Computed values

| crystal | system | theory | remark | result |
|---|---|---|---|---|
| zincblende Si0.5Ge0.5 | Ta_Si defect, atomically ordered alloy, defect with charge q = +1 | r²SCAN | such values missed their lab check; one k-point can split like atoms by about 0.3 eV; the frozen core may make Si's shifts 10 to 20% too large | initial-state shift in Si 2p core-electron binding energy (ΔCEBE) from its perfect-crystal value, for a single atom 3.1 Å from the defect center 0.32 eV; initial-state Si 2p core-level shift (CLS) in binding energy vs. pristine bulk, mean over 2 atoms 3.2 Å from the defect centre 0.53 eV; initial-state shift in Si 2p core-electron binding energy (ΔCEBE) from its perfect-crystal value, for a single atom 3.9 Å from the defect center 0.06 eV; silicon 2p initial-state core-level shift (CLS) in binding energy with respect to the pristine crystal, for the one atom with the lower value among 2 inequivalent types 4.0 Å from the center of the defect 0.06 eV; mean Si 2p BE shift vs. defect-free bulk in the initial-state approximation (2 atoms 4.0 Å from the defect centre, higher-valued of 2 groups at this distance) 0.13 eV; initial-state shift in Si 2p core-electron binding energy (ΔCEBE) from its perfect-crystal value, for a single atom 4.6 Å from the defect center 0.32 eV |
| an O vacancy in amorphous Ga-Zn oxide (Ga:Zn = 1:2) | 156-atom sample no. 6 | r2SCAN + transition-state theory | a learned potential made the glass; not checked against measurements | log10 of the effective defect diffusivity in cm²/s at 100 °C, Fermi level at the conduction band minimum, including trapping at charge 0 -19.0; log10 of the effective defect diffusivity in cm²/s at 200 °C, Fermi level at the conduction band minimum, including trapping at charge 0 -15.1; log10 of the effective defect diffusivity in cm²/s at 300 °C, Fermi level at the conduction band minimum, including trapping at charge 0 -12.6; log10 of the effective defect diffusivity in cm²/s at 400 °C, Fermi level at the conduction band minimum, including trapping at charge 0 -10.9 |